Computed values

r²SCAN+U gives Li<sub>3</sub>Ni<sub>2</sub>SbO<sub>6</sub> (C2/m) a ⟨q<sub>Bader</sub>⟩(Li) of 0.91 e, a ⟨q<sub>Bader</sub>⟩(Ni) of 1.28 e, a ⟨q<sub>Bader</sub>⟩(Sb) of 2.99 e and a ⟨q<sub>Bader</sub>⟩(O) of -1.38 e. r2SCAN gives Zn3TeS2 (Cc) a ⟨q<sub>Bader</sub>⟩(Zn) of 0.85 e, a ⟨q<sub>Bader</sub>⟩(Te) of -0.62 e and a ⟨q<sub>Bader</sub>⟩(S) of -0.96 e. r²SCAN+rVV10 gives Sr<sub>8</sub>P<sub>5</sub>I (I-4) a ⟨q<sub>Bader</sub>⟩(Sr) of 1.39 e, a ⟨q<sub>Bader</sub>⟩(P) of -2.05 e and a ⟨q<sub>Bader</sub>⟩(I) of -0.89 e. r2SCAN gives Ag<sub>5</sub>Zn<sub>2</sub>Ga<sub>4</sub> (C2/m) a ⟨q<sub>Bader</sub>⟩(Ag) of -0.18 e, a ⟨q<sub>Bader</sub>⟩(Zn) of 0.20 e and a ⟨q<sub>Bader</sub>⟩(Ga) of 0.12 e. r²SCAN+rVV10 gives LiAgPbI4 (Imma) a ⟨q<sub>Bader</sub>⟩(Li) of 0.91 e, a ⟨q<sub>Bader</sub>⟩(Ag) of 0.37 e, a ⟨q<sub>Bader</sub>⟩(Pb) of 1.00 e and a ⟨q<sub>Bader</sub>⟩(I) of -0.57 e. r2SCAN predicts that Hf2In3 (P4/m) has a ⟨q<sub>Bader</sub>⟩(Hf) of 0.91 e and a ⟨q<sub>Bader</sub>⟩(In) of -0.61 e. r²SCAN+rVV10 gives LiNb2OTe4Cl10 (P1) a ⟨q<sub>Bader</sub>⟩(Li) of 0.91 e, a ⟨q<sub>Bader</sub>⟩(Nb) of 2.53 e, a ⟨q<sub>Bader</sub>⟩(O) of -1.05 e, a ⟨q<sub>Bader</sub>⟩(Te) of 0.25 e and a ⟨q<sub>Bader</sub>⟩(Cl) of -0.59 e. r²SCAN+rVV10 gives K<sub>5</sub>H<sub>3</sub>Br<sub>2</sub> (C2/m) a ⟨q<sub>Bader</sub>⟩(K) of 0.80 e, a ⟨q<sub>Bader</sub>⟩(H) of -0.78 e and a ⟨q<sub>Bader</sub>⟩(Br) of -0.84 e. r2SCAN predicts that CoNi<sub>14</sub>Rh (Amm2) has a ⟨q<sub>Bader</sub>⟩(Co) of 0.26 e, a ⟨q<sub>Bader</sub>⟩(Ni) of 0.01 e and a ⟨q<sub>Bader</sub>⟩(Rh) of -0.38 e. r2SCAN predicts that CaMg2TeO6 (R3) has a ⟨q<sub>Bader</sub>⟩(Ca) of 1.60 e, a ⟨q<sub>Bader</sub>⟩(Mg) of 1.76 e, a ⟨q<sub>Bader</sub>⟩(Te) of 3.41 e and a ⟨q<sub>Bader</sub>⟩(O) of -1.42 e. r²SCAN+U gives BaMgCrF7 (P21/c) a ⟨q<sub>Bader</sub>⟩(Ba) of 1.77 e, a ⟨q<sub>Bader</sub>⟩(Mg) of 1.79 e, a ⟨q<sub>Bader</sub>⟩(Cr) of 2.06 e and a ⟨q<sub>Bader</sub>⟩(F) of -0.80 e. r2SCAN predicts that InMnY3S7 (P63) has a ⟨q<sub>Bader</sub>⟩(Y) of 2.06 e, a ⟨q<sub>Bader</sub>⟩(Mn) of 1.21 e, a ⟨q<sub>Bader</sub>⟩(In) of 1.35 e and a ⟨q<sub>Bader</sub>⟩(S) of -1.25 e. r2SCAN gives Sc<sub>3</sub>Ru<sub>2</sub>Ge<sub>3</sub> (Cmcm) a ⟨q<sub>Bader</sub>⟩(Sc) of 1.57 e, a ⟨q<sub>Bader</sub>⟩(Ru) of -1.09 e and a ⟨q<sub>Bader</sub>⟩(Ge) of -0.85 e. r²SCAN+U gives NbVO<sub>4</sub> (I4<sub>1</sub>md) a ⟨q<sub>Bader</sub>⟩(Nb) of 2.90 e, a ⟨q<sub>Bader</sub>⟩(V) of 2.00 e and a ⟨q<sub>Bader</sub>⟩(O) of -1.23 e. r²SCAN+U gives FeSbO2F2 (C2/c) a ⟨q<sub>Bader</sub>⟩(Fe) of 2.08 e, a ⟨q<sub>Bader</sub>⟩(Sb) of 2.02 e, a ⟨q<sub>Bader</sub>⟩(O) of -1.28 e and a ⟨q<sub>Bader</sub>⟩(F) of -0.78 e. r2SCAN gives Ba4Cu3Ga (Pmm2) a ⟨q<sub>Bader</sub>⟩(Ba) of 1.01 e, a ⟨q<sub>Bader</sub>⟩(Cu) of -0.97 e and a ⟨q<sub>Bader</sub>⟩(Ga) of -1.10 e. r2SCAN gives Ni<sub>9</sub>Al<sub>2</sub>As (P4/mmm) a ⟨q<sub>Bader</sub>⟩(Ni) of -0.44 e, a ⟨q<sub>Bader</sub>⟩(Al) of 2.05 e and a ⟨q<sub>Bader</sub>⟩(As) of -0.15 e. r2SCAN gives ZrRh<sub>4</sub>In<sub>3</sub> (I4/mmm) a ⟨q<sub>Bader</sub>⟩(Zr) of 1.72 e, a ⟨q<sub>Bader</sub>⟩(Rh) of -0.85 e and a ⟨q<sub>Bader</sub>⟩(In) of 0.56 e. r2SCAN predicts that Mo<sub>3</sub>Cr (Fm-3m) has a ⟨q<sub>Bader</sub>⟩(Mo) of -0.09 e and a ⟨q<sub>Bader</sub>⟩(Cr) of 0.28 e. r2SCAN predicts that La<sub>2</sub>Pd<sub>4</sub>InSn (P-3m1) has a ⟨q<sub>Bader</sub>⟩(La) of 1.56 e, a ⟨q<sub>Bader</sub>⟩(Pd) of -0.85 e, a ⟨q<sub>Bader</sub>⟩(In) of 0.27 e and a ⟨q<sub>Bader</sub>⟩(Sn) of 0.02 e. r²SCAN+rVV10 predicts that niobium oxide dibromide (C2) has a ⟨q<sub>Bader</sub>⟩(Nb) of 2.14 e, a ⟨q<sub>Bader</sub>⟩(O) of -1.12 e and a ⟨q<sub>Bader</sub>⟩(Br) of -0.51 e. r2SCAN gives RhPdGa<sub>2</sub> (P4/mmm) a ⟨q<sub>Bader</sub>⟩(Rh) of -0.67 e, a ⟨q<sub>Bader</sub>⟩(Pd) of -0.51 e and a ⟨q<sub>Bader</sub>⟩(Ga) of 0.59 e. r²SCAN+rVV10 predicts that HgBe2In2Cl6 (P-1) has a ⟨q<sub>Bader</sub>⟩(Hg) of 0.03 e, a ⟨q<sub>Bader</sub>⟩(Be) of 1.72 e, a ⟨q<sub>Bader</sub>⟩(In) of 0.78 e and a ⟨q<sub>Bader</sub>⟩(Cl) of -0.84 e. r2SCAN gives Ti2TaMo3 (Cmmm) a ⟨q<sub>Bader</sub>⟩(Ti) of 1.12 e, a ⟨q<sub>Bader</sub>⟩(Ta) of 0.40 e and a ⟨q<sub>Bader</sub>⟩(Mo) of -0.88 e. r2SCAN gives Nd<sub>3</sub>Co<sub>11</sub>B<sub>4</sub> (P6/mmm) a ⟨q<sub>Bader</sub>⟩(Nd) of 1.42 e, a ⟨q<sub>Bader</sub>⟩(Co) of -0.20 e and a ⟨q<sub>Bader</sub>⟩(B) of -0.52 e. r²SCAN+rVV10 predicts that C15H11BrO (P-1) has a ⟨q<sub>Bader</sub>⟩(C) of 0.03 e, a ⟨q<sub>Bader</sub>⟩(H) of 0.07 e, a ⟨q<sub>Bader</sub>⟩(O) of -1.19 e and a ⟨q<sub>Bader</sub>⟩(Br) of -0.11 e. r²SCAN+rVV10 gives C<sub>8</sub>H<sub>15</sub>AlN<sub>4</sub>O<sub>8</sub>P<sub>2</sub> (P-1) a ⟨q<sub>Bader</sub>⟩(Al) of 2.59 e, a ⟨q<sub>Bader</sub>⟩(C) of 0.48 e, a ⟨q<sub>Bader</sub>⟩(P) of 3.89 e, a ⟨q<sub>Bader</sub>⟩(O) of -1.59 e, a ⟨q<sub>Bader</sub>⟩(N) of -1.37 e and a ⟨q<sub>Bader</sub>⟩(H) of 0.27 e. r2SCAN gives Zn<sub>4</sub>P<sub>6</sub>N<sub>12</sub>Se (I-43m) a ⟨q<sub>Bader</sub>⟩(Zn) of 1.16 e, a ⟨q<sub>Bader</sub>⟩(P) of 3.65 e, a ⟨q<sub>Bader</sub>⟩(N) of -2.14 e and a ⟨q<sub>Bader</sub>⟩(Se) of -0.86 e. r²SCAN+U gives Ba2NdCu2NbO8 (P4/mmm) a ⟨q<sub>Bader</sub>⟩(Ba) of 1.59 e, a ⟨q<sub>Bader</sub>⟩(Nd) of 2.20 e, a ⟨q<sub>Bader</sub>⟩(Cu) of 1.10 e, a ⟨q<sub>Bader</sub>⟩(Nb) of 2.86 e and a ⟨q<sub>Bader</sub>⟩(O) of -1.30 e. r²SCAN+U predicts that Fe3TiO6 (P1) has a ⟨q<sub>Bader</sub>⟩(Fe) of 1.78 e, a ⟨q<sub>Bader</sub>⟩(Ti) of 2.37 e and a ⟨q<sub>Bader</sub>⟩(O) of -1.28 e. r2SCAN predicts that BaCoAl<sub>6</sub> (P4/mmm) has a ⟨q<sub>Bader</sub>⟩(Ba) of 1.03 e, a ⟨q<sub>Bader</sub>⟩(Co) of -2.97 e and a ⟨q<sub>Bader</sub>⟩(Al) of 0.32 e. r2SCAN gives Fe5Si3 (I4/mcm) a ⟨q<sub>Bader</sub>⟩(Fe) of 0.08 e and a ⟨q<sub>Bader</sub>⟩(Si) of -0.13 e.